Computed values

compound	symmetry	system	method	remark	result
Rh(CH2CHCH2)2 adsorbed on Rh(100)	-	-	rev-vdW-DF2	-	shortest bond from adsorbate Rh to surface Rh 2.59 Å; shortest adsorbate-to-substrate C–Rh bond distance 2.11 Å; shortest adsorbate-to-substrate H–Rh bond distance 1.95 Å; C–H bond length in the adsorbate 1.15 Å; longest Rh-C bond length in the adsorbate 2.40 Å; maximum C–C bond distance in the adsorbate 1.47 Å
bixbyite indium oxide	-	Te_O, total spin moment of 0 μB in the +4 charge state and 1 μB in the +3 charge state	DD-r²SCAN	it has rearranged away from the named sites; one charge is never the lowest (negative U)	trap level Et − Ev (4+/3+) 2.45 eV; trap depth Ec − Et (4+/3+) 1.07 eV
non-crystalline Ta2O5	-	reaction Ta-O + HBr → Ta-Br + H-O of one molecule with one Ta-O bond, attack on the Ta of an TaO5 unit at one 1.89 Å bond chosen for a low saddle point, leaving O shared by 2 Ta with a bridging angle of 160°	PBE0-D3(BJ) on r²SCAN+rVV10 geometries	a learned potential made the glass; the molecule splits at another bond first; the attacked bond doesn't fully break	computed cell bandgap at the Γ point after the reaction 4.60 eV
Ru(10-10) slab with a single Rh-for-Ru substitution at 0.7 Å depth	-	-	rev-vdW-DF2	-	height h of Rh above the top atoms of the bare surface -0.64 Å; Rh displacement from the ideal lattice site 0.04 Å; distance between Rh and the closest Ru atom 2.63 Å; QTAIM charge of Rh -0.23 e; largest atomic displacement in the host lattice 0.03 Å
low-density a-InGaZnO4 (ρ = 5.24 g/cm³)	-	In atom (bonded to 6 O; to 7 O without the defect; 2.47 Å from the defect) at an O vacancy (charge +2; the missing O was bonded to 1 In, 1 Ga and 1 Zn; nearest metals Ga at 2.4 Å, In at 2.5 Å, Zn at 2.6 Å, Ga at 2.8 Å and Zn at 3.3 Å)	HSE06 on r²SCAN geometries	such values missed their lab check, which had only other elements; a learned potential made the glass	nuclear quadrupole interaction constant C_Q(¹¹⁵In) 250 MHz
hexagonal lanthanum oxide	P-3m1	H_i–Ge_La complex, charge state +2	DFT (r2SCAN)	-	Bader charge on a single La atom at 3.3 Å from the defect centre 2.12 e; Bader charge on a single O atom at 3.5 Å from the defect centre -1.40 e; Bader charge on a single La atom at 3.5 Å from the defect centre 2.11 e; Bader charge on a single La atom at 3.6 Å from the defect centre 2.12 e; Bader charge on a single O atom at 3.6 Å from the defect centre -1.36 e; Bader charge on a single O atom at 3.7 Å from the defect centre -1.36 e
first intermediate in the aqueous cleavage of the Si-O bond of SiF3-OSi(NH2)3 (a cluster model of silicon oxynitride) by H3PO4	-	3 further explicit waters, etchant at 1 mol/L, associative path; at this point: adduct	B3LYP-D4/C-PCM	-	internuclear distance of the scissile Si–O bond to the leaving group 1.649 Å
a-Si3N4 with 4.3 F/nm² and 4.3 NH/nm²	-	surface N atom (bonded to H and Si, and to W of the adsorbate; level with the adsorbate-free surface's top heavy atom) beside reacted WF6 (split into F5W (on N) and F (on Si)), at a coverage of 0.86/nm²	r²SCAN ΔSCF on r²SCAN+rVV10 geometries	its lab check passed, but had no case like this; one small patch, and a learned potential made the glass; the surface is metastable, as it has a lower form; other products may be lower	N 1s core-level binding energy (CLBE, from the surface's pre-adsorption vacuum level, aligned to one measured peak) 403.51 eV; XPS chemical shift of N 1s from the substrate component 0.69 eV; initial-state component of the N 1s binding energy shift with respect to the substrate line 0.63 eV; N 1s core-level shift from the substrate line (final-state part only) 0.06 eV
oxygen interstitial near the heterointerface of an amorphous HfO2 film on amorphous InGa3Zn2O8	-	1.0 Å into the amorphous InGa3Zn2O8 from interface 2, bonded to 1 Hf + 1 In + 2 O at charge +2, bonded to 2 Hf + 1 In at charge -2, Fermi level at the VBM of amorphous InGa3Zn2O8, against O2 molecules	HISS	one site in one model; the defect moves or rebonds away from this site; not checked against measurements	E^f (q = -1) 3.87 eV
α-Ga2O3 (R-3c) doped with Sn on 6.25% of the Ga sites (2.6×10²¹ cm⁻³)	-	neutral dopants on a regular lattice, r2SCAN cell of the dopant-free crystal	DFT (r2SCAN)	the same calculation in HSE06 missed its lab check	Δm*_opt/m*_opt due to SOC (rigid-band undoped host, same electron count) 0.0 %
near-interface Al-O bond (regular, non-defective) in the Al2O3/Si(001) stack	-	1.8 Å into the amorphous Al2O3 from interface 1, the upper (001) face of Si against Al2O3, total charge 0, reaction: Al-O + H2 → Al-H + H-O	DFT (r2SCAN)	one path at one site in one model; not checked against measurements	forward activation energy 1.42 eV; activation energy for the reverse reaction, Ea,r 0.46 eV; reaction energy ΔEr (EFS − EIS) 0.95 eV
clean Al(111) surface	-	band of the symmetric C-H stretch of CH3 bonded to Si (2 modes per cell) at the reacting site after the step SiMe3* → SiMe2* + Me* (earlier: SiMe3(NMe2) dissociates at its bond to NMe2), cell covering 1.1 square nanometres	rev-vdW-DF2	the product may have lower forms	average length of the stretching bonds 1.105 Å
amorphous Ga-Zn oxide (Ga:Zn = 2:1)	-	O atom (bonded to 3 Ga; 2.62 Å from the defect) at an O vacancy holding one H (charge -1; as H on metal; the missing O was bonded to 2 Ga and 1 Zn; nearest metals Ga at 1.6 Å, Zn at 1.8 Å, Ga at 3.1 Å, Zn at 3.4 Å and Ga at 3.5 Å)	DFT (r2SCAN)	such values missed their lab check; a learned potential made the glass; metals trap two of the electrons	NQCC C_Q for ¹⁷O 4.57 MHz; η (EFG) 0.63
NH2 on fluorinated MgO(111) with bridging F at a surface density of 13.1 nm⁻²	-	undissociated, 1.09 molecules/nm²	r²SCAN+rVV10	-	sum of the net atomic Bader charges over the adsorbate 0.01 e; adsorption-induced change in vacuum level, ΔE_vac -0.17 eV; absolute value of the Hirshfeld magnetic moment on the adsorbate 0.96 μ_B
amorphous 4:1:1 indium-gallium-zinc oxide	-	O atom (neighbours Zn at 1.93 Å (which has 4 O), In at 2.11 Å (6 O), In at 2.15 Å (5 O), In at 2.53 Å (4 O); 3.1 Å from the defect) at an O vacancy (charge 0; the missing O was bonded to 4 In; nearest metals In at 1.8 Å, In at 2.1 Å, In at 2.2 Å, In at 2.8 Å and In at 3.5 Å)	DFT (r2SCAN)	not checked against measurements; a learned potential made the glass; includes a lasting rearrangement of the glass; with the core hole its sign may differ	initial-state O 1s binding energy relative to the average for oxygen in the defect-free film 0.36 eV; O 1s binding energy shift without final-state effects, relative to the same atom in the absence of the defect -0.57 eV
pristine (001) facet of C54-type TiSi2	-	surface Si atom (bonded to Si and 4 Ti, and to Ti of the adsorbate; level with the adsorbate-free surface's top heavy atom) beside reacted Ti(NEtMe)4 (split into C9H24N3Ti (on Si and Ti) and C3H8N (on Ti)), at a coverage of 0.64/nm²	PBEsol ΔSCF on r²SCAN+rVV10 geometries	its lab check passed, but had no case like this; the thin slab distorts; the surface is metastable, as it has a lower form; other products may be lower	Si 2p3/2 core-level binding energy (CLBE, Fermi-level reference, aligned to one measured peak) 98.93 eV; XPS chemical shift of Si 2p3/2 from the substrate component -0.23 eV
orthorhombic (Pca2_1) ZrO2(001) ferroelectric capacitor with Mo(110) electrodes at zero bias	-	10-cation-layer film, bcc-Mo strained to the film lattice, abrupt monodomain model, polarization referenced to the cubic fluorite phase	RPBE on r²SCAN+rVV10 geometries	the same calculation in r2SCAN+rVV10 missed its lab check; includes any change in the interface's bonding	change in electron Schottky barrier height on polarization reversal (P away from minus toward the electrode) 0.02 eV
O vacancy with added F near the Si4O5N2/Si(001) interface	-	0.6 Å from interface 1 on the amorphous Si4O5N2 side	HISS	one site in one model; not checked against measurements	binding energy Eb referenced to an isolated F atom, positive for a bound state, with the defect charge unchanged at +1 6.97 eV; binding energy Eb referenced to an isolated F atom, positive for a bound state, with the defect charge unchanged at 0 5.99 eV; binding energy Eb referenced to an isolated F atom, positive for a bound state, with the defect charge unchanged at -1 6.88 eV; energy required to remove F as a free atom with EF at the top of the Si valence band 6.62 eV; F binding energy with respect to the isolated atom, Fermi energy at the centre of the Si band gap (positive if binding is favourable) 5.99 eV; F detachment energy to a free atom (electron chemical potential at the Si conduction band bottom, positive if bound) 6.51 eV
alpha-alumina	R-3c	V_O–N_O complex, total magnetization (μB): 1 for q = +2, 0 for q = +1, metastable minimum for q = +2	hybrid DFT (HSE06)	such values missed their lab check	Franck–Condon relaxation energy in charge state +2 after a vertical transition from charge state +1 1.46 eV; mean number of phonons emitted (Huang–Rhys factor) on relaxing in charge state +2 from the charge +1 geometry 22; effective vibrational quantum ħΩ at charge +2 along the generalized coordinate Q between charge states +2 and +1 58 meV; Franck–Condon relaxation energy in charge state +1 after a vertical transition from charge state +2 1.55 eV; mean number of phonons emitted (Huang–Rhys factor) on relaxing in charge state +1 from the charge +2 geometry 22; effective vibrational quantum ħΩ at charge +1 along the generalized coordinate Q between charge states +2 and +1 64 meV
gaseous Si(iPr)F3	-	name: trifluoro(isopropyl)silane	binary-encounter-Bethe (BEB) theory on G0W0 levels//ωB97X-D3(BJ)	not checked against measurements	100 eV total electron ionisation (EI) cross-section 13.7 Å²; 200 eV total electron ionisation (EI) cross-section 11.6 Å²; 500 eV total electron ionisation (EI) cross-section 7.20 Å²; 1000 eV total electron ionisation (EI) cross-section 4.47 Å²
monoclinic hafnium oxide	-	Sn_Hf–C_O complex, O site with 3 Hf ligands, mean bond length 2.08 Å, net spin moment 0 μB when the charge is +2 and 1 μB when it is +1, metastable geometry at charge +1	hybrid DFT (HSE06)	it has rearranged away from the named sites; one charge is never the lowest (negative U); from an extrapolated curve; such barriers missed their lab check, and real ones can be far lower	classical e⁻ capture barrier (CCD curve crossing, q_initial = +2) 0.01 eV
interstitial O near the interface of amorphous Al2O3 on amorphous In3GaZn2O8	-	2.6 Å into the amorphous In3GaZn2O8 from interface 2, bonded to 1 O + 1 Zn at charge +1, bonded to 1 Ga + 1 In + 1 Zn at charge -2	hybrid DFT (HSE06)	one site in one model; its depth differs with its charge; this method missed its lab check	Hubbard U of the defect level, U_eff, with q = -1 as the middle charge state -0.24 eV
amorphous 10:1:1 indium-gallium-zinc oxide	-	In atom (bonded to 5 O; to 6 O without the defect; 3.82 Å from the defect) at interstitial H (charge +1; as a hydroxyl; nearest metals Zn at 2.5 Å, In at 2.8 Å, In at 2.9 Å, In at 3.0 Å and In at 3.0 Å)	HSE06 on r²SCAN geometries	such values missed their lab check, which had only other elements; a learned potential made the glass; the structure isn't a minimum in HSE06; includes a lasting rearrangement of the glass; the sign means little, as η is near 1	nuclear quadrupole interaction constant C_Q(¹¹⁵In) -283 MHz
α-cristobalite SiO2 (101) with silanol number αOH = 4.9 nm⁻² (single silanols)	-	C atom (in C4H13N2OZr; bonded to 3 H and N; C-N 1.47 Å; one of 3 alike) of the adsorbed product of the step O-Zr(NMe2)3* + H2O → O-Zr(NMe2)2(OH)* + HNMe2 (earlier: Zr(NMe2)4 binds at O-H and loses NMe2 as HNMe2), at a coverage of 0.61/nm²	PBEsol ΔSCF on r²SCAN+rVV10 geometries	not checked against measurements; the product may have lower forms	C 1s core-level shift (CLS) vs. gas-phase Zr(NMe2)4 C bonded to 3 H and N, mean of 8 alike atoms 0.14 eV